Computed values

GGA-PBEsol predicts that I4 Li1 Na2 Tl1 (Cmmm) (-1% equibiaxial strain in (010)) has a low-frequency dielectric constant of 12.3.
r²SCAN predicts that F6 Li1 Tl1 Zr1 (P312) (+1.5% equibiaxial strain in (0001)) has a low-frequency dielectric constant of 9.2.
r²SCAN gives O6 Pb1 Sc2 Sn1 (R3) a low-frequency dielectric constant of 22.0.
GGA-PBEsol predicts that P3 Sb1 (R3) (remark: doubtful) has a low-frequency dielectric constant of 33.8.
GGA-PBEsol gives ordered Cd0.8Mg0.2S (I-4m2) a low-frequency dielectric constant of 9.0.
GGA-PBEsol predicts that La1 Nb2 O8 Sc1 (I-4) has a low-frequency dielectric constant of 33.8.
r²SCAN gives K2 O3 Pb2 (I213) a low-frequency dielectric constant of 9.7.
r2SCAN+D3(BJ) gives Br2 Cl4 Cs2 Hf1 (C2/m) a low-frequency dielectric constant of 6.7.
GGA-PBEsol predicts that Ca1 K1 Sb1 (P4/nmm) has a low-frequency dielectric constant of 13.2.
Experimentally, ZrO2 (phase not stated) has a static permittivity of 24. GGA-PBEsol predicts that orthorhombic-II zirconium(IV) oxide has a low-frequency dielectric constant of 27.2.
r²SCAN predicts that RbTlI2 (R3m) has a low-frequency dielectric constant of 9.1.
BLYP gives Mg2C (Fm-3m) (+3% biaxial strain in the (001) plane, other dimensions held) (remark: doubtful) a low-frequency dielectric constant of 21.5.
r²SCAN predicts that ordered Al0.5In0.5O (I4mm) (uniaxial [110] strain of -1%) has a low-frequency dielectric constant of 9.2.
Measurements on MgMoO4 (C2/m) at ambient pressure find a static permittivity of 7.07 (ceramic, at microwave frequency). GGA-PBEsol gives wolframite-type magnesium molybdate (at a pressure of 2 GPa) a low-frequency dielectric constant of 14.8.
r²SCAN gives Ra2 S2 Se1 Sr1 (C2/c) a low-frequency dielectric constant of 15.8.
GGA-PBEsol predicts that Al1 Ga1 Ge1 O4 (Cc) has a low-frequency dielectric constant of 9.5.
GGA-PBEsol predicts that Be1 Mg1 P4 Sn2 (I-4) (remark: doubtful) has a low-frequency dielectric constant of 13.1.
r²SCAN gives ordered Mg0.75Hg0.25S0.5Se0.5 (R3m) a low-frequency dielectric constant of 9.2.
GGA-PBEsol predicts that Ba4 Mg1 Se5 (R-3m) has a low-frequency dielectric constant of 16.2.
GGA-PBEsol predicts that CaIn2O4 (Cmcm) has a low-frequency dielectric constant of 21.8.
GGA-PBEsol predicts that ordered In1.5Ga0.5STe2 (P1) (remark: doubtful) has a low-frequency dielectric constant of 14.0.
GGA-PBEsol predicts that Mg2TaN3 (C2/c) has a low-frequency dielectric constant of 22.4.
r²SCAN gives CZSiS (Pc) a low-frequency dielectric constant of 8.7.
GGA-PBEsol predicts that Cd1 F6 Sn1 (P312) (cell parameters taken from MgSnF6) has a low-frequency dielectric constant of 9.9.
r²SCAN gives Al1 Cs1 F6 Zn1 (P312) a low-frequency dielectric constant of 5.2.
r²SCAN gives SrCu2O2 (I41/amd) (-0.8% uniaxial strain along [110]) a low-frequency dielectric constant of 13.4.
r²SCAN gives Cu1 La1 Mg1 P2 (P3m1) (-0.8% equibiaxial strain in (11-20)) a low-frequency dielectric constant of 19.6.
r²SCAN gives ordered Mg0.25Zn0.75S0.75Se0.25 (Amm2) (-2% equibiaxial strain in (001)) a low-frequency dielectric constant of 8.1.
GGA-PBEsol gives Cl4 I2 Rb2 Te1 (I4/mmm) (at a pressure of 4.5 GPa) a low-frequency dielectric constant of 10.4.
r²SCAN predicts that K3 S2 Se2 V1 (Cmm2) has a low-frequency dielectric constant of 2.9.
GGA-PBEsol gives ordered Mg0.5Zn0.25Cd0.25S (I-4) a low-frequency dielectric constant of 7.9.
GGA-PBEsol gives Ag3TlTiS4 (P-43m) a low-frequency dielectric constant of 9.3.